Calculated properties

PtZnBi2O6 (P2_1/c) was studied in r²SCAN shifted to the HSE06 gap, where its refractive index n for 589 nm light polarised normal to (001) equals 2.68, its real part of the refractive index for E ∥ b at 589 nm equals 2.69 and its refractive index at 589 nm for light polarized along a equals 2.89. AgK2RbBr4 (Cmcm) was studied in r²SCAN+rVV10 shifted to the HSE06 gap, where its refractive index at 589 nm for light polarized along a equals 1.74, its real part of the refractive index for E ∥ b at 589 nm equals 1.73 and its n_c(589 nm) equals 1.71. MgIn2S4 (magnesium thioindate) (R-3m) was studied in r²SCAN+rVV10 shifted to the HSE06 gap, where its ordinary refractive index at 589 nm equals 2.43 and its n_c(589 nm) equals 2.61. WAcO4F (C2/m) was studied in r²SCAN shifted to the HSE06 gap, where its real part of the refractive index for E ∥ b at 589 nm equals 1.70, its refractive index at 589 nm nearly parallel to a* equals 1.74 and its 589 nm refractive index for polarization 3° off the c-axis equals 1.76. Within r²SCAN+U+rVV10 shifted to the HSE06 gap, VMn2I6 (C2/m) is found to have a 589 nm refractive index for polarization 36° off the c-axis of 2.20, a real part of the refractive index for E ∥ b at 589 nm of 2.28 and a principal refractive index at 589 nm (50° from a) of 2.28. CuLuPbS3 (Cmcm) was studied in r²SCAN shifted to the HSE06 gap, where its refractive index at 589 nm for light polarized along a equals 3.21, its real part of the refractive index for E ∥ b at 589 nm equals 3.11 and its n_c(589 nm) equals 3.09. Within r²SCAN shifted to the HSE06 gap, Sn2PdBa3O9 (P-3m1) is found to have an ordinary refractive index at 589 nm of 2.71 and a n_c(589 nm) of 2.73. ZnTl2I4 (P2_1) was studied in r²SCAN+rVV10 shifted to the HSE06 gap, where its real part of the refractive index for E ∥ b at 589 nm equals 2.36, its refractive index at 589 nm nearly parallel to a* equals 2.39 and its 589 nm refractive index for polarization 3° off the c-axis equals 2.43. SrLiAsS3 (P2_1/c) was studied in r²SCAN shifted to the HSE06 gap, where its principal refractive index at 589 nm (43° from a) equals 2.30, its 589 nm refractive index for polarization 46° off the c-axis equals 2.47 and its real part of the refractive index for E ∥ b at 589 nm equals 2.51. Within r²SCAN+rVV10 shifted to the HSE06 gap, ReLiCsBr6 (P-31c) is found to have an ordinary refractive index at 589 nm of 1.96 and a n_c(589 nm) of 1.93. chalcopyrite magnesium silicon diphosphide was studied in r²SCAN shifted to the HSE06 gap, where its ordinary refractive index at 589 nm equals 2.99 and its n_c(589 nm) equals 3.04. Sr3PdSi2 (P21/c) was studied in r²SCAN shifted to the HSE06 gap, where its real part of the refractive index for E ∥ b at 589 nm equals 2.92, its 589 nm refractive index for polarization 51° off the c-axis equals 3.02 and its principal refractive index at 589 nm (34° from a) equals 3.39.